Q: What does GGA-PBEsol give for AgNi<sub>2</sub>Sn [Ama2] (P = 4 GPa)?
A: The DOS near E<sub>F</sub> (about ±0.2 eV) is 0.617 states/eV per atom.